Compound; Method; Remark; Interlayer mass-transport rate per path, exchange mechanism, downward, at 25 °C [s⁻¹]; Interlayer mass-transport rate per path, exchange mechanism, downward, at 100 °C [s⁻¹]; Interlayer mass-transport rate per path, exchange mechanism, downward, at 250 °C [s⁻¹]; Interlayer mass-transport rate per path, exchange mechanism, downward, at 400 °C [s⁻¹]
single Rh adatom at an W-substituted B-type step of Rh(111), with every second edge atom replaced by W; transition-state theory on RPBE with PBEsol's prefactor; "the same calculation in r2SCAN+rVV10 missed its lab check on barriers; the added element's arrangement is assumed; the prefactor is assumed, and may be tenfold off"; 36; 5500; 1.7e+06; 3.9e+07